Simulation summary

DFT-HSE06 run on BeAs2O6 [C2] finished: calculated band gap Eg = 5.26 eV
DFT-r2SCAN run on ScZn3N3 [R-3, rhombohedral] finished: calculated band gap Eg = 1.68 eV
GW (G₀W₀@r²SCAN) run on K3AsTeS3 [Pnma, orthorhombic], start: r²SCAN finished: calculated band gap Eg = 3.75 eV
DFT-r2SCAN run on AlPt4Sc [P4/mmm, tetragonal] finished: calculated band gap Eg = 0.00 eV